With PBEsol on r2SCAN+rVV10 geometries, we obtain for a free-standing (-111) slab of monoclinic (P21/c) ZrO2 with 6 cation layers (both faces carrying 2 H2O each, Sr-doped (1 Sr for Zr, 1 V_O) per 44 Å² cell, dopants in the outermost cation plane) (remark: not checked against measurements; includes a lasting rearrangement of the host) a solution energy E_sol referenced to NaCl-type SrO and monoclinic ZrO2 of -0.531 eV per Sr.

With LDA on r2SCAN+rVV10 geometries, we obtain for an unsupported 6-cation-layer slab model of the rutile (P42/mnm) TiO2 (110) surface (2×1, no adsorbates, 1 Sr_Ti + 1 V_O / 38 Å², dopants mid-film) (remark: not checked against measurements) a solution energy (taking up rock-salt SrO and giving off rutile TiO2) of 1.021 eV per Sr and an absolute change on doping in the vacuum-level difference between the two faces of 0.46 eV.